## In6NiRh5 (space group #10), (001) slab, 20.5 Å thick film
DFT (r2SCAN) results
surface energy: 1.15 J m-2